Simulation summary

HSE06 on r2SCAN geometries predicts that a Zn atom (bonded to 3 O and 1 H; to 4 O without the defect; 1.96 Å from the defect) at an O vacancy holding two H (charge 0; as two H on metals; the missing O was bonded to 1 Ga and 2 Zn; nearest metals Zn at 1.8 Å, Zn at 1.9 Å, Ga at 2.4 Å, Zn at 3.3 Å and Ga at 3.3 Å) in non-crystalline In–Ga–Zn oxide with [In]:[Ga]:[Zn] = 1:1:4 (remark: such values missed their lab check; a learned potential made the glass) has a ⁶⁷Zn NQCC (C_Q) of 41.2 MHz.
B2GP-PLYP-D3(BJ)//ωB97X-D3(BJ) predicts that the gas-phase dissociative ionization e⁻ + ZnCl(dmae) → ZnCl + dmae⁺ (rearranged) + 2 e⁻ (dmae: 2-dimethylaminoethoxo) (remark: not checked against measurements) has an Eth (thermochemical, 0 K) of 9.10 eV.
PBEsol with a finer k-mesh on r2SCAN+rVV10 geometries gives an orthorhombic (Pca2_1) Hf0.5Zr0.5O2(111) ferroelectric capacitor with Ru(0001) electrodes at zero bias (6 cation planes thick, ordered alloy, hcp Ru strained to fit the film, abrupt single-domain model, polarization counted from cubic fluorite, with 1/2 O added for each outermost cation at its top interface, at the bottom electrode) (remark: the same calculation in r2SCAN+rVV10 missed its lab check; includes any change in the interface's bonding) a ΔΦB for electrons (P away from electrode − P toward electrode) of -0.14 eV.
DFT (LDA) gives tetragonal (P42/nmc) Hf0.5Zr0.5O2 doped with 6.25 at.% Ge (cation basis) (polar-phase (111) in-plane lattice, ε∥ = +3%, this phase in its lowest-energy epitaxial orientation, single quasirandom Hf15Zr15Ge2O64 supercell) (remark: not checked against measurements; the tetragonal cell is distorted, and is tetragonal only on average) a shortest pseudocubic lattice parameter of 5.033 Å, an intermediate pseudo-cubic cell parameter of 5.095 Å and a longest pseudocubic lattice parameter of 5.183 Å.
PBEsol on r2SCAN geometries gives an additional Ga atom in F-doped silica glass (SiOF) with 7% F (lowest-energy site per supercell, averaged over supercells) (remark: not checked against measurements; the glass is a bond-switching model) a (0/+) donor level above the valence band of 4.77 eV.
transition-state theory on ωB97M-V//r2SCAN+rVV10 with a CCSD(T) cluster correction gives the etch step (*Si)2(*SiH)SiH + HBr(g) → (*Si)2SiHBr + *SiH2 (HBr breaking the Si-Si dimer bond) on Si(100)-(2×1), with one H on each dimer atom (1.18 nm² cell) (remark: r2SCAN+rVV10 missed its lab check on barriers) a log10 of the rate per vacant site in s⁻¹ for barrier crossing from the gas phase, 1 Torr and 25 °C of -18.0, a log10 of the rate per vacant site in s⁻¹ for barrier crossing from the gas phase, 1 Torr and 250 °C of -9.0, a log10 of the rate per vacant site in s⁻¹ for barrier crossing from the gas phase, 1 Torr and 600 °C of -4.0, a common logarithm of the elementary-step rate constant in s⁻¹ at 25 °C, referenced to the adsorbed state of -11.8 and a common logarithm of the elementary-step rate constant in s⁻¹ at 250 °C, referenced to the adsorbed state of -1.9.
DFT (r2SCAN) predicts that an O atom (bonded to 3 In; 3.29 Å from the defect) at an O vacancy holding one H (charge +1; as H on metal; the missing O was bonded to 2 In, 1 Ga and 1 Zn; nearest metals Ga at 1.8 Å, In at 2.1 Å, Zn at 2.5 Å, In at 2.5 Å and In at 3.6 Å) in non-crystalline In–Ga–Zn oxide with [In]:[Ga]:[Zn] = 2:3:1 (remark: not checked against measurements; a learned potential made the glass; without the cell's charged background, about 0.2 eV higher per unit of positive charge; with the core hole its sign may differ) has an O 1s binding energy shift in the initial-state approximation, relative to the O mean in the pristine film of -0.62 eV and an initial-state contribution to the O 1s binding energy shift, referenced to the same atom with no defect present of 0.12 eV.
RPBE//r2SCAN+rVV10 predicts that the reaction Pd* + NH3(g) → Pd(NH3)* at a top Pd atom (originally bonded to 4 Cl) on (110) facet of α-PdCl2 (1.55 nm² slab cell) (remark: not checked against measurements) has an energy change on ligand uptake of -0.44 eV.
LAK on r2SCAN geometries predicts that bulk GaAs (F-43m) in which 1.56% of the arsenic sites are occupied by sulfur (impurity density 3.4×10²⁰ cm⁻³) (neutral dopants in a periodic supercell, undoped r2SCAN lattice parameters, without SOC) (remark: the same calculation in HSE06 missed its lab check; the sampled k-points may miss some valleys) has a blue shift of the absorption edge of the undoped host at the same electron concentration in jellium of 0.520 eV, a m*_opt (undoped host + jellium, same electron concentration) of 0.190 m₀ and an unscreened plasma frequency of the undoped host with the same number of electrons in a jellium background of 1.58 eV.
DFT (r2SCAN) gives an In atom (with a share of the trapped electrons; neighbours O at 2.10, 2.12, 2.12 and 2.64 Å; nearest metal In at 2.88 Å; 3.46 Å from the defect) at an O vacancy holding one H (charge -1; as H on metal; the missing O was bonded to 2 In, 1 Ga and 1 Zn; nearest metals Zn at 1.9 Å, In at 2.0 Å, In at 2.5 Å, Ga at 2.6 Å and Zn at 3.2 Å) in non-crystalline In–Ga–Zn oxide with [In]:[Ga]:[Zn] = 2:1:2 (remark: a learned potential made the glass; metals trap two of the electrons, and in HSE06 such forms are almost never as stable as charge +1) a gain ΔNs in sphere-integrated s-state occupation, referenced to the same atom in the defect-free system of 0.12.
DFT (r2SCAN) gives Al substituting for Cu at the (112)[1-10] symmetric tilt grain boundary in θ-CuAl2 (one antisite atom per 0.83 nm²) (remark: not checked against measurements) a solute binding energy at the most stable site relative to a substitutional site in bulk CuAl2, negative if bound of -0.21 eV.
ωB97M-V//r2SCAN+rVV10 gives the reaction [C2H3O2]* + Mo(cht)(CO)3 → [C2H3O2]Mo(cht)(CO)2* + CO (Mo(cht)(CO)3 = tricarbonyl(cycloheptatriene)molybdenum) at a full inhibitor layer of acetic acid (bound by AcOH + OH* → C2H3O2* + H2O; 3.4 per nm²) on amorphous SiO2 with 4.1 OH/nm² (in-plane cell area 1.45 nm²) (remark: not checked against measurements; one patch of a glass that a learned potential made; the slab has a lower form) an energy change of reaction from isolated reactants to adsorbed products of 0.19 eV and a ΔE_rxn (separated reactants → separated products) of 0.45 eV.
r2SCAN+rVV10 gives the reaction H* + H* → H2(g) (recombinative desorption) at neighbouring atoms of two dimers in one row (Si-H and Si-H) on Si0.75Ge0.25(001)-2×1:H (in-plane supercell area 2.41 nm²) (remark: one random arrangement of the alloy) a ZPE correction to the barrier of -0.10 eV and a zero-point correction to ΔE_rxn, to the separated products of -0.16 eV.
r2SCAN + SOC + Boltzmann transport with a constant mean free path predicts that Zr5Rh2In4 in Pbam (r2SCAN-relaxed structure, c < a < b) (remark: the same calculation in r2SCAN missed its lab check; so anisotropic that a polycrystal's value can lie far from the mean) has an apparent Hall density at T = 295 K based on the magnitude of the average RH of 0.187 ×10²² cm⁻³ and a Hall mobility per nm of mean free path at 295 K of 9.33 cm²/Vs.
optB88-vdW//rev-vdW-DF2 predicts that the reaction Al(CH3)3* + IrCl(CO)3* → Al(CH3)3Cl* + Ir(CO)3* on Al/Ir-terminated IrAl(110) (remark: this method puts whole depositions too far uphill; a bond is so stretched that an adsorbate may be little more than its pieces) has an energy of reaction with all species adsorbed separately of -0.13 eV.
PBEsol + transition-state theory with r2SCAN vibrations gives complex of one Ta atom on an Si site and one Si vacancy in TaSi2 in P6222 (remark: the same calculation in r2SCAN missed its lab check on diffusion in compounds) a base-10 logarithm of the point-defect diffusivity (cm²/s) at 300 °C for migration within the basal plane of -22.2.